DFT results

* aluminium nitride, N self-interstitial, charge +1, spin 1, about Cs symmetry, nucleus: Al with 4 N at 1.84 to 1.89 Å, 1.89 Å from the atom with the most spin, mean of 2 alike: r2SCAN on HSE06 geometries aluminum-27 nuclear quadrupole coupling eQV_zz/h 12.5 MHz, integrated spin magnetization in the atom's Voronoi volume 0.026 electrons
* sapphire (aluminum(III) oxide), O monovacancy neighboring a Ge atom occupying an Al lattice site, charge -2, spin 1/2, about C1 symmetry, nucleus: Al with 5 O at 1.78 to 2.19 Å, 2.36 Å from the atom with the most spin: r2SCAN on HSE06 geometries aluminum-27 nuclear quadrupole coupling eQV_zz/h -12.9 MHz, integrated spin magnetization in the atom's Voronoi volume 0.054 electrons